formula	symmetry	functional	band gap's slope at 300 K (by thermal expansion) [meV/K]	band gap's zero point shift (by thermal expansion) [meV]	band gap's shift at 300 K (by thermal expansion) [meV]
Ag2InAlTe4	I-4	r2SCAN	-0.06	-12	-21